According to DFT-r2SCAN, rhombohedral ScZrPt<sub>2</sub>Sn<sub>2</sub> [R3m] has a mean atomic volume of 21.7 Å³/atom.

At the r2SCAN+rVV10 level, monoclinic InGaSe<sub>3</sub> [C2/m] shows a m<sub>h</sub>* (DOS) of 2.8 mₑ, a N<sub>V</sub> (300 K) of 1.1e+20 cm⁻³ and a splitting of the top two valence bands of 0.27 eV.